Calculated properties

Crystal & Case & Functional & Remark & Result \\
\hline
CH3OH adsorbed on Ir(211) precovered with 1.6 (MeCp) per nm² & 1.82 nm² cell & rev-vdW-DF2 & - & q$_{ads}$ (Bader) 0.04 e; change in work function due to adsorption -0.17 eV; highest harmonic vibrational frequency of the adsorbate 3278 cm^-1 \\
the reaction Ru(C6H6)(chd)* + O* → Ru(cyclo[CCHCHCHCHCH])(chd)* + OH* on Ru(10-11) & chd: 1,3-cyclohexadiene & harmonic transition-state theory on rev-vdW-DF2 & this method missed its lab check on barriers; an adsorbate's ring lies on the surface, and has nearly left its metal & log10 of the site-normalized backward rate constant in s⁻¹ at unit coverages, 300 °C -20.3 \\
a-InZnO (In:Zn = 1:1) & O atom (bonded to 2 In and 2 Zn; 3.18 Å from the defect) at interstitial H (charge -1; as H on metal; nearest metals Zn at 1.6 Å, Zn at 1.7 Å, In at 3.3 Å, Zn at 3.5 Å and In at 3.6 Å) & r²SCAN & such values missed their lab check; a learned potential made the glass; usually not the lowest form at this charge & ¹⁷O quadrupolar coupling constant C_Q 1.32 MHz; EFG asymmetry parameter η 0.83 \\
interstitial hydrogen in amorphous SnO$_{2}$ & averaged over sites, E$_{F}$ = CBM, ½H$_{2}$ reference & r²SCAN & a learned potential made the glass; not checked against measurements & defect formation energy, q = +1 -1.59 eV; E$_{form}$ at charge -1 (only hydride sites included at charge -1) 1.69 eV \\
amorphous In-Ga-Zn oxide (In:Ga:Zn = 1:4:1) & O atom (bonded to 1 In and 2 Ga; 3.64 Å from the defect) at interstitial H (charge +1; as a hydroxyl; nearest metals Ga at 2.2 Å, Zn at 2.4 Å, Ga at 2.7 Å, In at 2.8 Å and In at 2.9 Å) & r²SCAN & such values missed their lab check; a learned potential made the glass & ¹⁷O quadrupolar coupling constant C_Q -4.87 MHz; EFG asymmetry parameter η 0.58 \\
precursor complex in the gas-phase ligand metathesis of TaHF$_{4}$ with BH$_{3}$ giving TaH$_{2}$F$_{3}$ and BH$_{2}$F & spin multiplicity 1 & r²SCAN-D4//ωB97X-D3(BJ) & not checked against measurements & relative enthalpy ΔH at 298 K (isolated reactants taken as zero) -165.9 kJ mol⁻¹ \\
P at the Σ13 (431)[-111] symmetric tilt grain boundary in fcc Cu & substituting for Cu 2.2 Å from the boundary plane, one solute atom per 0.98 nm² & r²SCAN & this method missed its lab check & segregation energy from substitutional solution in bulk copper (negative when the solute is bound) -0.58 eV \\
a Ge vacancy near the interface of GeO2 on Ge(001) & 8.4 Å into the Ge from interface 2, at a site bonded to 4 Ge & HSE & one site in one model; this method missed its lab check & a$_{iso}$ (73Ge, atom with the most spin, q = -3) -144.0 MHz \\